compound; space group; system; method; maximum first-shell bond length around potassium [Å]; strain component in the direction normal to (001) [%]
K2Li3GaO4; P21/c; biaxially strained by +1.6% in the (001) plane; PBE; 3.089; -1.062